First-principles data

HISS run on near-interface Si dangling bond with two Si and one Ge back-bonds at SiO2 on Si-strained Si0.5Ge0.5(001), 0.8 Å into the Si0.5Ge0.5 from interface 2, total charge 0, reaction: Si-H + HF → Si-F + H2 (remark: one path at one site in one model; not checked against measurements) finished: activation energy for the reverse reaction, E_a,r = 1.92 eV
RPBE at r2SCAN's lattice run on hexagonal La2O3, aluminum-hafnium pair (Al_{La}–Hf_{La}), charge -1, C1 symmetry, local vibrational mode: the highest of 4 found about its light atoms, mainly a stretch of O-Al (remark: its lab check passed, but had no case like this) finished: wave number within the harmonic approximation = 707 cm-1
PBE0-D3(BJ)/SMD//B3LYP-D4 with no outer waters run on ligand substitution in aqueous medium according to [Sn(CH3N5)(OH)(H2O)2]⁺ + CH2N5⁻ → [Sn(CH2N5)(CH3N5)(OH)] + 2 H2O, ligand, in any protonation state: 5-aminotetrazolate (remark: the same calculation in ωB97M-V/SMD missed its lab check; the method's mean absolute error on like measurements is 10.0 log units) finished: common logarithm of the equilibrium binding constant at 25 °C = 6.7
r2SCAN on r2SCAN+rVV10 geometries run on bare Cu(111), C atom (bonded to 3 H and C; one of 2 alike) of intact adsorbed Et2S, coverage 1.14 per nm² finished: C Bader charge (ground state) = 0.08 e
optB86b-vdW on r2SCAN geometries run on PtAl2 in Fm-3m, zinc replacing aluminum (Zn_{Al}) (remark: not checked against measurements) finished: Zn impurity formation energy, referenced to bulk Zn and bulk Al = 0.81 eV
r2SCAN on PBEsol geometries run on TiSi2 in Fddd, random distribution of Sn on the Si sublattice, 2.9 per 100 lattice sites, or 4% of the Si sites finished: DOS at E_F = 0.35 states/(eV atom)
optB88-vdW//rev-vdW-DF2 run on WCl6 on Si-terminated tetragonal WSi2(112) with 4.8 CH3 nm⁻² preadsorbed, 1.24 nm² cell (remark: the same calculation in rev-vdW-DF2 missed its lab check on clean surfaces; includes a transfer of charge that depends on the cell, and is probably overstated; an adsorbed state may be short-lived; it binds differently on the clean surface) finished: shift in adsorption energy vs. the clean surface (positive if weaker) = 1.24 eV
DFT-PBEsol run on hydroxylated (101) face of α-cristobalite SiO2 with 4.9 OH nm⁻² present as single silanols, band of the Si-O stretch of OH bonded to Si (mixed with the motion of the slab's own bonds; one mode per cell) at the reacting site after the step O-HfBr3* + H2S → O-HfBr2(SH)* + HBr (earlier: HfBr4 binds at O-H and loses Br as HBr), 1.6 nm² cell (remark: the product may have lower forms) finished: bond length averaged over the stretching bonds = 1.624 Å